Simulation summary

Q: What does r2SCAN+rVV10 give for Cs$_{2}$PtC$_{2}$(11$\bar{2}$0) [P$\bar{3}$m1] on a SiO$_{2}$(110) [I$\bar{4}$2d] substrate?
A: The interface separation energy is 0.98 J/m2 and the interfacial dipole shift is -1.49 eV.

Task: estimate the r2SCAN+rVV10 result for the Ni(111)–rutile-type TiO$_{2}$(110) interface (remark: this method failed a lab check: a work of adhesion's change between two substrates).
Answer: work of interfacial separation per unit area 1.11 J/m2, work of adhesion (capped at twice the metal surface energy) 1.11 J/m2 and θ$_{c}$ 123 deg
In experiments on Ni on TiO2, the work of adhesion is 1.76 J/m² (liquid metal, sessile drop).

Task: estimate the r2SCAN+rVV10 result for CaMg$_{2}$N$_{2}$(0001) [P$\bar{3}$m1] on a CaPtO$_{3}$(001) [Cmcm] substrate.
Answer: interface separation energy 2.92 J/m2 and interfacial dipole shift -3.17 eV

Q: What does r2SCAN+rVV10 give for TaAs(001) [I4$_{1}$md] on a RhTe(10$\bar{1}$0) [P6$_{3}$/mmc] substrate (remark: the work of separation and contact potential missed their lab checks)?
A: The interface separation energy is 0.83 J/m2 and the contact potential across the interface is -0.50 eV.

Q: What does r2SCAN+rVV10 give for RbErO$_{2}$(0001) [R$\bar{3}$m] on a GeO$_{2}$(10$\bar{1}$0) [P3$_{1}$21] substrate?
A: The interface separation energy is 0.22 J/m2, the minimum distance across the interface d$_{min}$ is 3.06 angstrom and the interfacial dipole shift is -3.31 eV.

Q: What does r2SCAN+rVV10 give for Fd-3m C(110) on F-43m LiZnN(110)?
A: The interface separation energy is 2.97 J/m2 and the interfacial dipole shift is 2.89 eV.

Q: What does r2SCAN+rVV10 give for ScPd$_{3}$(110) [Pm$\bar{3}$m] on a NbP(001) [I4$_{1}$md] substrate (remark: the work of separation and contact potential missed their lab checks)?
A: The interface separation energy is 2.77 J/m2 and the contact potential across the interface is -0.07 eV.

Task: estimate the r2SCAN+rVV10 result for Ar(111) [Fm$\bar{3}$m] on a SrTa$_{4}$O$_{11}$(11$\bar{2}$0) [P6$_{3}$22] substrate.
Answer: interface separation energy 0.16 J/m2 and interfacial dipole shift -0.23 eV

Task: estimate the r2SCAN+rVV10 result for Ag$_{3}$Sn(100) [Pmmn] on an YB$_{12}$(111) [Fm$\bar{3}$m] substrate.
Answer: interface separation energy 1.63 J/m2 and contact potential across the interface -0.68 eV

Task: estimate the r2SCAN+rVV10 result for CuS(0001) [P6$_{3}$/mmc] on a Rb$_{2}$Se(111) [Fm$\bar{3}$m] substrate (remark: this method failed a lab check: work of separation).
Answer: interface separation energy 0.40 J/m2

Q: What does r2SCAN+rVV10 give for the Ag(111)–ReO$_{3}$(110) interface?
A: The work of interfacial separation per unit area is 0.49 J/m2, the work of adhesion (capped at twice the metal surface energy) is 0.49 J/m2, the θ$_{c}$ is 127 deg and the equilibrium interface separation d$_{eq}$ is 2.31 angstrom.

Task: estimate the r2SCAN+rVV10 result for PbSe(110) [Fm$\bar{3}$m] on a C(110) [Fd$\bar{3}$m] substrate.
Answer: interface separation energy 1.25 J/m2 and interfacial dipole shift -0.68 eV